Calculated properties

1. amorphous Ga2O3, O atom (bonded to 3 Ga at 1.85 to 1.95 Å) (the 3rd highest in coupling of 4 such), defect-free, quenched sample 7: HSE06 on r2SCAN geometries (remark: such values missed their lab check; a learned potential made the glass) ¹⁷O C_Q 5.57 MHz
2. zinc-blende InP (space group F-43m), O on P's site next to a vacancy of In, charge -1, spin 1/2, about Cs symmetry, nucleus: P with 4 In at 2.56 to 2.57 Å, 4.05 Å from the atom with the most spin: DD-PBE0 on HSE06 geometries (remark: the isotropic part lacks core polarization) ³¹P isotropic hyperfine interaction a$_{iso}$ 25.4 MHz, anisotropic part of the ³¹P hyperfine tensor, (A∥ − a$_{iso}$)/2 15.5 MHz
3. gas-phase protolysis Rh(CH2CHCH2)3 + CH3C(O)OH → Rh(CH2CHCH2)2(CH3C(O)O) + CH3CHCH2: ωB97X-D3(BJ) entropy change from separated reactants to the transition state on the singlet potential energy surface at 298 K and 1 bar -176.5 J/(mol K), zero-point energy of the singlet transition state relative to the separated reactants -8.7 kJ mol⁻¹
4. initially bare Ir(100), after adsorbing 13.6 Br per nm², 1.18 nm² cell: r2SCAN+rVV10 (remark: a rebuilt layer, which a real surface needn't reach; this method missed its lab check on level shifts) WF 6.07 eV, ΔΦ relative to the unmodified surface 0.34 eV
5. adsorbed RhCl(CO)$_2$ on Rh(211) with preadsorbed B at 10.3 atoms/nm², 1.07 nm² of surface per periodic cell: r2SCAN+rVV10//rev-vdW-DF2 (remark: the same calculation in rev-vdW-DF2 missed its lab check on clean surfaces; it may split as it lands; the slab's lower magnetic state isn't used) E$_{ad}$ (negative = bound) -4.48 eV
6. borophosphosilicate glass with three B and two P to 14 Si (modelled as Si28B6P4O75), reaction P=O + HCl → P(Cl)-OH of one molecule with one P=O bond, at one 1.45 Å bond picked as typical, with the attacked P bonded to O at 1.45, O at 1.56, O at 1.56 and O at 1.58 Å, and the double bond's O to 1 P: PBE0-D3(BJ) on r2SCAN+rVV10 geometries (remark: not checked against measurements; the glass is a bond-switching model; includes a lasting rearrangement of the glass) energy of the unreacted molecule adjacent to the bond vs. the isolated molecule and guest-free glass -0.41 eV
7. a-Si$_2$N$_2$O whose surface holds 1.7 NH$_2$, 3.4 OH and 3.4 NH per nm², surface O atom (bonded to H and Si, and to Ga of the adsorbate; donating an H bond to N; 0.9 Å below the adsorbate-free surface's top heavy atom) beside intact adsorbed GaMe3, surface concentration Γ = 0.85 nm⁻²: r2SCAN ΔSCF on r2SCAN+rVV10 geometries (remark: its lab check passed, but had no case like this; one small patch, and a learned potential made the glass; the surface is metastable, as it has a lower form) O 1s core-level binding energy (CLBE, from the surface's pre-adsorption vacuum level, aligned to one measured peak) 537.38 eV, O 1s CLS relative to the substrate component 1.03 eV, initial-state component of the O 1s binding energy shift with respect to the substrate line 0.68 eV, final-state contribution to the O 1s core-level shift relative to the substrate peak 0.35 eV
8. hydroxylated HfO$_2$($\bar{1}$11) of the monoclinic phase, with 2.3 terminal and 2.3 bridging OH groups per nm², reaction O-TaCl4* + H2O → O-TaCl3(OH)* + HCl (co-reactant's ligand exchange; following O-H* + TaCl5 → O-TaCl4* + HCl; the grafted Ta is bonded to two O of the surface), calculated in a cell of 1.31 square nanometers: r2SCAN+rVV10 (remark: the reference surface relaxed to a lower form; the saddle covers only part of the step; the surface rearranged as it relaxed) ΔZPE (adsorbed reactants → transition state) -0.04 eV, zero-point energy correction to the transition-state energy relative to the separated reactants 0.08 eV
9. NiSi2, open step along [11-2] on the (111) surface, fluorite structure, unreconstructed, terrace ending in a whole Si-Ni-Si layer, one layer high, from the vicinal (597) surface with terraces 13.3 Å wide, lowest-energy edge termination in PBEsol at midway chemical potentials, whose least coordinated atom is Si with 5 neighbours, stoichiometric: RPBE on rescaled PBEsol geometries (remark: the same calculation in r2SCAN+rVV10 missed its lab check) formation energy per step-edge period 844 meV, formation energy per unit length of step edge 125.8 meV/Å
10. CH$_3$CH$_2$I* → CH$_3$CHI* + H* on Ru(0001) precovered with 1.3 hfac nm⁻², 1.59 nm² cell, hfac: hexafluoroacetylacetonate: harmonic transition-state theory on RPBE//rev-vdW-DF2 (remark: any barrier to entering the layer is left out; only an estimate, as no saddle converged; further bonds break past the saddle) log10 of the reactive uptake coefficient at 300 °C, excluding site blocking by the layer -6.8
11. a-InGaZnO$_4$ (cooling rate 270 K/ps), O atom (bonded to 1 In, 2 Ga and 1 Zn; 2.83 Å from the defect) at an O vacancy with one H 3.6 Å away (charge -1; as H on metal; the missing O was bonded to 2 In and 1 Ga; the metals nearest to the vacant site are Zn at 1.5 Å, In at 1.9 Å, Zn at 2.1 Å, Zn at 2.6 Å and Ga at 3.0 Å): r²SCAN (remark: such values missed their lab check; a learned potential made the glass; metals trap two of the electrons, and in HSE06 such forms are almost never as stable as charge +1; includes a lasting rearrangement of the glass) ¹⁷O C_Q -3.10 MHz, EFG asymmetry parameter η 0.49
12. monoclinic HfO2(010) between TiN(001) electrodes, O atom (bonded to 3 Hf at 2.08 to 2.16 Å and 1 Ti at 2.23 Å; 2.9 Å from the defect's centre; 2.2 Å into the monoclinic HfO2(010) from the electrode's outer plane) at an O vacancy (2.2 Å into the monoclinic HfO2(010) from the electrode's outer plane) in a stack: r2SCAN ΔSCF (remark: atoms' shifts narrowly missed their lab check; one small model of the interface; the stack has a lower, rebuilt form; the shift's zero is unsure by a few tenths of an eV) ΔE$_B$(O 1s) with respect to the mean E$_B$ 3 to 5.5 Å from the metal in monoclinic HfO$_2$(010) without the defect 0.23 eV